Calculated properties

| compound | symmetry | system | method | remark | result |
|---|---|---|---|---|---|
| a free-standing (001) film of 6 cation layers cut from polar orthorhombic (Pca21) Hf0.5Zr0.5O2 | - | polar axis c, Hf and Zr in alternate planes, with 2 H2O taken up on each face per 26 Å² cell, faces named by its polarization as cut | LDA on r²SCAN+rVV10 geometries | not checked against measurements; the film left that phase as it relaxed, and what it became depends on the search; sensitive to the arrangement of H | vacuum level offset ΔE$_{vac}$ (positive polar face minus negative polar face) -0.44 eV |
| α-cristobalite SiO$_2$(101) slab with single (Q3) silanols at a coverage of 4.9 nm⁻² | - | Si atom (in a molecule with no bond to the surface; bonded to H, 2 O and C) of intact adsorbed SiHMe(OEt)2, areal coverage of 0.61 per square nanometer | r²SCAN+rVV10 | - | r(Si-H) 1.49 Å; r(Si-O) 1.65 Å; r(Si-C) 1.84 Å; vertical offset Δz from the highest non-H atom of the pre-adsorption surface 2.3 Å |
| α-Al$_2$O$_3$ | R$\bar{3}$c | $\mathrm{Co_{i}}$, charge +2, spin 3/2, about Ci symmetry, nucleus: O with 4 Al at 1.90 to 2.09 Å and 1 Co at 1.98 Å, 1.98 Å from the atom with the most spin, mean of 2 alike | r²SCAN on HSE06 geometries | in a test radical the isotropic part was over 25% off the all-electron value | isotropic hyperfine parameter a for ¹⁷O -15.6 MHz; ¹⁷O anisotropic HFCC A$_{aniso}$ (A∥ = A$_{iso}$ + 2A_aniso) -4.19 MHz |
| hydroxylated ($\bar{1}$11) surface of monoclinic HfO$_2$ with 2.3 terminal and 2.3 bridging OH groups per nm² | - | C atom (bonded to 3 H and C; one of 4 alike) of intact adsorbed SiH3(NiPr2), areal coverage of 0.76 per square nanometer | HSE06 ΔSCF on r²SCAN+rVV10 geometries | not checked against measurements | C 1s XPS chemical shift referenced to the C atom bonded to C and 3 H in the free SiH$_3$(NiPr$_2$) molecule -0.75 eV |